Computed values

DFT-r2SCAN gives Cu2Na3SbO6 in C2/m a calculated VBM–CBM gap of 1.59 eV.
r²SCANh predicts that the calcium titanium nitride CaTiN2 in Pmmn has a calculated VBM–CBM gap of 1.79 eV.